DFT results

BaMgBiH (P3m1) by PET-OMAD-S (machine-learned potential) → lowest zone-center optical phonon frequency (negative if imaginary) 70.42 cm⁻¹
Ti2GeO6(001) surface (P42/mnm, No. 136), d_slab = 8.8 Å by HSE → surface energy per unit area 1.82 J/m^2
Cd3ZnS3Se (Amm2), Au substituting for Cd (next to 2 S and 2 Se), 1 in 12 by GGA-PBEsol → ΔE_sub 1.90 eV
Sn3Co2RuSc3 (P-62m, No. 189), Bi at the Sn position, 1 of 9 replaced by PET-OMat-S (machine-learned potential) → ΔE_sub 0.67 eV